1. Cu2HfP2 in #164: DFT-HSE06 calculated energy band gap 0.00 eV
2. CuCrZrS4 in P2/m: DFT-HSE06 calculated energy band gap 0.76 eV
3. OsRb4N3 in #2: DFT-HSE06 calculated energy band gap 1.12 eV
4. Li3Nd2YSe6 in C2/m: DFT-HSE06 (remark: 4f levels left out) calculated energy band gap 2.21 eV